Calculated properties

Within PBEsol, K$_{3}$ClBr$_{2}$ (P$\bar{3}$m1) (under 0.5 GPa) is found to have a static permittivity of 5.1.

Within r²SCAN, Ca$_{2}$Sn$_{3}$O$_{8}$ (C2/m) (uniaxially strained by -1% along [010]) is found to have a static permittivity of 8.9.

BaSbO$_{2}$Cl (Cmcm) was studied in GAM, where its static permittivity equals 12.9.

NaSr$_{2}$InI$_{2}$Br$_{4}$ (P1) was studied in PBEsol, where its static permittivity equals 9.4.